First-principles data

formula; symmetry; case; theory; result; experiment
gallium nitride (GaN); -; -; PET-MAD-S 1.6 (machine-learned potential); lowest zone-centre optic mode frequency (negative when imaginary) 141.6 cm-1; -
Ta2Si; I4/mcm; +2.4% biaxial strain in the (110) plane, other dimensions held; GGA-PBEsol; lowest zone-centre optic mode frequency (negative when imaginary) 95.33 cm-1; -
Cd6Be2Se5Te3; P3m1, #156; -; PET-OMat-S+D3(BJ) (machine-learned potential); lowest zone-centre optic mode frequency (negative when imaginary) 14.49 cm-1; -
CaPdBi2O6; R3, #146; -; GGA-PBEsol; lowest zone-centre optic mode frequency (negative when imaginary) 76.88 cm-1; -
Mo2CuRh; P4/mmm, #123; -; GGA-PBEsol; "lowest zone-centre optic mode frequency (negative when imaginary) 151.6 cm-1; phonon-limited basal-plane resistivity at 300 K 29.33 μΩ-cm; e-ph resistivity at 300 K (I ∥ c) 31.80 μΩ-cm; electron-phonon coupling constant λ 1.122; conduction-electron mean free path at 300 K 2.906 nm"; -
ZrAuGa2; P4/mmm, #123; -; GGA-PBEsol; "lowest zone-centre optic mode frequency (negative when imaginary) 67.57 cm-1; phonon-limited basal-plane resistivity at 300 K 19.19 μΩ-cm; e-ph resistivity at 300 K (I ∥ c) 14.92 μΩ-cm; electron-phonon coupling constant λ 0.345; conduction-electron mean free path at 300 K 9.144 nm"; -
CaPd2P4; I4/mmm, #139; -; r²SCAN; lowest zone-centre optic mode frequency (negative when imaginary) 66.18 cm-1; -
silver thiophosphate (Ag3PS4); Pmn21, #31; -; CHGNet 0.3.0 (machine-learned potential); lowest zone-centre optic mode frequency (negative when imaginary) 15.27 cm-1; -
silicon diselenide (SiSe2); Ibam, #72; at 2 GPa; rVV10; lowest zone-centre optic mode frequency (negative when imaginary) 72.30 cm-1; -
CaF2; Pnma; -; GGA-PBEsol; lowest zone-centre optic mode frequency (negative when imaginary) 84.72 cm-1; -
Ta3TiMo2; P4/mmm, #123; -; MACE-MPA-0 (machine-learned potential); lowest zone-centre optic mode frequency (negative when imaginary) 67.61 cm-1; -
W; Pm-3n; -1.5% biaxial strain in the (001) plane; spline MEAM (force field); lowest zone-centre optic mode frequency (negative when imaginary) 83.48 cm-1; -
open-framework silicon (Si24); Cmcm, #63; +1.6% uniaxial strain along [010]; SevenNet-l3i5 (machine-learned potential); lowest zone-centre optic mode frequency (negative when imaginary) 58.79 cm-1; -
BaPbLu4O8; Amm2, #38; +3% biaxial strain in the (001) plane, other dimensions held; GGA-PBEsol; "lowest zone-centre optic mode frequency (negative when imaginary) 19.10 cm-1; ε∞ (isotropic average) 4.927; mean long-wavelength refractive index 2.220"; -
SrYAu2Zn2; P-3m1, #164; -; GGA-PBEsol; "lowest zone-centre optic mode frequency (negative when imaginary) 62.06 cm-1; phonon-limited basal-plane resistivity at 300 K 19.44 μΩ-cm; e-ph resistivity at 300 K (I ∥ c) 74.04 μΩ-cm; electron-phonon coupling constant λ 0.439; conduction-electron mean free path at 300 K 5.822 nm"; -
C2BrNO; P-1; at 1.5 GPa; HSE06+D3; lowest zone-centre optic mode frequency (negative when imaginary) 43.52 cm-1; -
BaYNi2Si2; P4mm, #99; -; GGA-PBEsol; "lowest zone-centre optic mode frequency (negative when imaginary) 94.99 cm-1; phonon-limited basal-plane resistivity at 300 K 35.42 μΩ-cm; e-ph resistivity at 300 K (I ∥ c) 186.7 μΩ-cm; electron-phonon coupling constant λ 0.355; conduction-electron mean free path at 300 K 4.886 nm"; -
Sc3ZnAl2; P4/mmm, #123; -3% biaxial strain in the (110) plane; HSEsol; lowest zone-centre optic mode frequency (negative when imaginary) 131.9 cm-1; -
Ba2Ni2In; R-3m, #166; at 4 GPa; PET-OMat-S (machine-learned potential); lowest zone-centre optic mode frequency (negative when imaginary) 34.96 cm-1; -
CdPb3Te4; Pmm2, #25; -; GGA-PBEsol; lowest zone-centre optic mode frequency (negative when imaginary) 22.47 cm-1; -
BaLu2S4; Fd-3m, #227; -; r²SCAN; "lowest zone-centre optic mode frequency (negative when imaginary) 56.61 cm-1; ε∞ (isotropic average) 4.768; mean long-wavelength refractive index 2.183; optical anisotropy Δn (ne − no) 0.000"; -
calcium metaniobate (CaNb2O6); C2/m, #12; +1% biaxial strain in the (001) plane; GGA-PBEsol; "lowest zone-centre optic mode frequency (negative when imaginary) 129.3 cm-1; ε∞ (isotropic average) 4.286; mean long-wavelength refractive index 2.070"; CaNb2O6 (fersmite, Pbcn): refractive index 2.07 (at 589 nm, least principal value, natural mineral, about 6 wt% rare-earth oxides and 2 wt% TiO2)
Ir3Zn; P-6m2; on the lattice of Co3Zn; r²SCAN; lowest zone-centre optic mode frequency (negative when imaginary) 97.49 cm-1; -
MgCd5S2Te4; P3m1, #156; at 6 GPa; HSE; lowest zone-centre optic mode frequency (negative when imaginary) 11.37 cm-1; -
Fr5HBr4; I4/m, #87; -; GGA-PBEsol; "lowest zone-centre optic mode frequency (negative when imaginary) -25.28 cm-1; ε∞ (isotropic average) 2.883; mean long-wavelength refractive index 1.698; optical anisotropy Δn (ne − no) -0.005"; -
CaLaPtCu; P3m1, #156; -; HSE; lowest zone-centre optic mode frequency (negative when imaginary) 72.78 cm-1; -
vanadium monoselenide (VSe); P-6m2, #187; -; GGA-PBEsol; "lowest zone-centre optic mode frequency (negative when imaginary) 304.1 cm-1; phonon-limited basal-plane resistivity at 300 K 23.49 μΩ-cm; e-ph resistivity at 300 K (I ∥ c) 12.93 μΩ-cm; electron-phonon coupling constant λ 0.245; conduction-electron mean free path at 300 K 5.758 nm"; -
KNa2LaI6; R3, #146; -; PET-MAD-S 1.6 (machine-learned potential); lowest zone-centre optic mode frequency (negative when imaginary) 32.31 cm-1; -
Ca4AlGa3O10; Fmm2, #42; -; r²SCAN; "lowest zone-centre optic mode frequency (negative when imaginary) 129.2 cm-1; ε∞ (isotropic average) 3.484; mean long-wavelength refractive index 1.867"; -
CdPbF6; R-3, #148; +1.5% biaxial strain in the (0001) plane; PET-MAD-S 1.6 (machine-learned potential); lowest zone-centre optic mode frequency (negative when imaginary) 97.22 cm-1; -
Sc2Sn; P63/mmc; -; r²SCAN; lowest zone-centre optic mode frequency (negative when imaginary) 82.89 cm-1; -
Li2Sr2BrCl5; P1; on the lattice of Li2Ca2BrCl5; GGA-PBEsol; lowest zone-centre optic mode frequency (negative when imaginary) 72.24 cm-1; -